optPBE-vdW predicts that Sr4SbBiO [I4mm] has a calculated smallest direct gap of 1.160 eV.

r2SCAN+rVV10 predicts that tetragonal Ti-Ni compound Ti₅Ni₃ [P4/mmm, #123] has a formation energy of -0.29 eV per atom.

r2SCAN meta-GGA gives Cs2LiAlCl6 [Fm-3m] a lattice constant a of 10.10 Å, a density of 3.307 g/cm³, a mean distance to the nearest neighbour of 2.633 Å, a shortest distance from Li to its first shell of neighbours of 2.693 Å and a longest distance from Li to its first shell of neighbours of 2.693 Å.

HSEsol gives tetragonal Ni-Cu-Ga compound Ni₂CuGa [P4/mmm, #123] (+6.75% shear deformation between [110] and [001]) a calculated band gap of 0.00 eV.

r2SCAN+D3(BJ) gives triclinic Al₄Te₃SeAt₄ [P1, #1] a mean distance from Te to its 3 nearest neighbours of 2.670 Å.

DFT (PBEsol) predicts that orthorhombic Mn-Pt compound MnPt₅ [Cmmm, #65] has a lowest optical phonon at the zone centre (negative if imaginary) of 98.37 cm⁻¹.

SevenNet-l3i5 (machine-learned potential) predicts that monoclinic Cu₄Mg₂SiGeS₈ [Pm, #6] has a bulk modulus of 69 GPa.

QSGW predicts that ScAlF6 [Fm-3m] has a calculated band gap of 13.84 eV.